Q: What does DFT (PBEsol) give for LaPd2Rh2Hg in Imm2?
A: The average volume per atom is 18 A^3/atom.

Q: What does DFT (r2SCAN) give for Ag2Zn2AlGaSe6 in P1?
A: The average volume per atom is 24 A^3/atom.